DFT results

- orthorhombic BaMgAuSiGe [C222<sub>1</sub>]: GGA-PBEsol (remark: doubtful: it relaxed to a cell whose proportions differ from the given one's by over 8%) ΔH<sub>f</sub> -0.53 eV/atom
- AuSr6N [C2/m, monoclinic]: GGA-PBEsol electronic density of states near the Fermi level (within about 0.4 eV) 0.778 states/eV per atom
- orthorhombic intermetallic BaRhIn<sub>2</sub> [Cmcm], (001) face, 12.0 Å thick film: GGA-PBEsol surface energy 0.92 J/m^2
- tetragonal intermetallic Co<sub>2</sub>CuAl<sub>3</sub> [P4/mmm], (101) face, 13.4 Å thick film: DFT-LDA (remark: doubtful: it includes the strain energy of another functional's geometry) surface energy 2.84 J/m^2